Simulation summary

With r²SCAN with spin–orbit coupling, we obtain for GdP5 (P21/m, #11) a magnetocrystalline anisotropy constant of 0.20 MJ/m³ and a magnetocrystalline anisotropy energy of 0.16 meV per magnetic atom.